ZrFeNi$_{4}$ [#216] / LAK / density of states within about 0.4 eV of the Fermi level: 0.687 states/eV per atom / spin polarisation near the Fermi level: -48.48 % / largest spin moment on one atom: 3.290 μB
Ba$_{4}$CaAl$_{5}$Sn [#187] / PBEsol (remark: doubtful) / density of states within about 0.4 eV of the Fermi level: 0.390 states/eV per atom
Cr3NAs [I4/mcm] / LDA / density of states within about 0.4 eV of the Fermi level: 1.113 states/eV per atom / largest spin moment on one atom: 0.000 μB
SrMg$_{4}$La [#216], neutral O interstitial defect (O$_{i}$), 24 atoms/cell / HSE06 / density of states within about 0.4 eV of the Fermi level: 0.615 states/eV per atom
HfPtAl [P-62c], Ni substituting for Pt (9-fold site), 1 in 12 / OFR2 / density of states within about 0.4 eV of the Fermi level: 0.393 states/eV per atom
Ni$_{3}$Au$_{2}$CuSn$_{6}$ [#162], neutral interstitial Au (Au$_{i}$), 36 atoms/cell / vdW-DF-C09 / density of states within about 0.4 eV of the Fermi level: 0.422 states/eV per atom
L12 Fe$_{3}$Pt, Cr on the Pt site (Cr$_{Pt}$), sublattice concentration 1/8 / BEEF-vdW (remark: doubtful) / density of states within about 0.4 eV of the Fermi level: 1.091 states/eV per atom / spin polarisation near the Fermi level: -58.43 % / net spin moment of the cell: 62.63 μB / largest spin moment on one atom: 2.939 μB
Rh$_{3}$Ge$_{2}$ [#164] / N12 (remark: doubtful) / density of states within about 0.4 eV of the Fermi level: 0.327 states/eV per atom
Y$_{8}$CTe$_{4}$Se$_{3}$ [#166] / HSE06 / density of states within about 0.4 eV of the Fermi level: 0.298 states/eV per atom
Hf$_{6}$MnP$_{2}$ [#189] / PBEsol / density of states within about 0.4 eV of the Fermi level: 0.807 states/eV per atom / spin polarisation near the Fermi level: 0.53 % / largest spin moment on one atom: 0.736 μB
Ta$_{3}$Si [#82] / TASK / density of states within about 0.4 eV of the Fermi level: 0.542 states/eV per atom
TaV2Si6 [C222], Hf substituting for Ta, 1 in 4 / r²SCAN / density of states within about 0.4 eV of the Fermi level: 0.366 states/eV per atom
SrPt$_{5}$Sb [#2], neutral Sr-site vacancy (V$_{Sr}$) (18-fold site), 42 atoms/cell / v2-sregTM / density of states within about 0.4 eV of the Fermi level: 0.624 states/eV per atom
Y$_{3}$Au$_{2}$Al$_{3}$ [#189] / HSE06 / density of states within about 0.4 eV of the Fermi level: 0.473 states/eV per atom
AgCu$_{2}$ [#8], neutral Ag-site vacancy (V$_{Ag}$) (site 1 of 3), 36 atoms/cell / r2SCAN+D3(BJ) / density of states within about 0.4 eV of the Fermi level: 0.284 states/eV per atom
B8 AlAs / HSE06 / density of states within about 0.4 eV of the Fermi level: 0.157 states/eV per atom
SrNi$_{2}$Al$_{9}$ [#191], Pd on the Ni site (Pd$_{Ni}$), sublattice concentration 1/12 / BEEF-vdW / density of states within about 0.4 eV of the Fermi level: 0.354 states/eV per atom
Sr$_{2}$Au [#58], neutral interstitial Sr (Sr$_{i}$), 24 atoms/cell / r2SCAN+SOC / density of states within about 0.4 eV of the Fermi level: 0.735 states/eV per atom
VMo$_{2}$NbO$_{8}$ [#65], neutral Mo-site vacancy (v$_{Mo}$), 24 atoms/cell / r²SCAN (remark: not the ground state) / density of states within about 0.4 eV of the Fermi level: 0.288 states/eV per atom / spin polarisation near the Fermi level: 53.16 % / net spin moment of the cell: 3.998 μB / largest spin moment on one atom: 1.504 μB
MgZnSn [#36] / LDA (remark: doubtful) / density of states within about 0.4 eV of the Fermi level: 0.268 states/eV per atom
Ta2Ti3C5 [R-3m], N substituting for C (next to 6 Ti), 1 in 20 / PBEsol / density of states within about 0.4 eV of the Fermi level: 0.277 states/eV per atom
MnPd9Ag2 [P4/mmm] / r²SCAN / density of states within about 0.4 eV of the Fermi level: 0.777 states/eV per atom / spin polarisation near the Fermi level: -12.91 % / largest spin moment on one atom: 4.259 μB
Zr$_{6}$AuAg [#200] / PBEsol / density of states within about 0.4 eV of the Fermi level: 1.093 states/eV per atom
ZrIr [#11], neutral Ir on the Zr site (Ir$_{Zr}$) (14-fold site), 32 atoms/cell / HSE06 / density of states within about 0.4 eV of the Fermi level: 0.417 states/eV per atom
A15 V$_{3}$Co / AM05 / density of states within about 0.4 eV of the Fermi level: 1.066 states/eV per atom
V$_{13}$Cr$_{3}$ [#38] / HSE06 / density of states within about 0.4 eV of the Fermi level: 1.060 states/eV per atom
Ta$_{2}$CrMn$_{3}$ [#166] / LDA / density of states within about 0.4 eV of the Fermi level: 1.359 states/eV per atom / spin polarisation near the Fermi level: 7.03 % / largest spin moment on one atom: 0.819 μB
CsCl-type RhAl, Ti on the Rh site (Ti$_{Rh}$), sublattice concentration 1/16 / HSE06 / density of states within about 0.4 eV of the Fermi level: 0.165 states/eV per atom / spin polarisation near the Fermi level: 21.90 % / net spin moment of the cell: 2.764 μB / largest spin moment on one atom: 1.558 μB
Pd$_{6}$InSb [#187], neutral Pd-site vacancy (V$_{Pd}$) (site 1 of 2), 24 atoms/cell / OFR2 / density of states within about 0.4 eV of the Fermi level: 0.452 states/eV per atom
Zr$_{9}$Mo$_{3}$PdRh$_{5}$ [#162], short dopant–dopant distance / HSE03 / density of states within about 0.4 eV of the Fermi level: 0.501 states/eV per atom
Sr$_{4}$Mg$_{3}$ [#65], Ag on the Mg site (Ag$_{Mg}$), sublattice concentration 1/12 / HISS / density of states within about 0.4 eV of the Fermi level: 0.864 states/eV per atom
IrNiSi$_{4}$ [#166], Ge on the Si site (Ge$_{Si}$) (4-fold site), sublattice concentration 1/16 / HSE06 / density of states within about 0.4 eV of the Fermi level: 0.190 states/eV per atom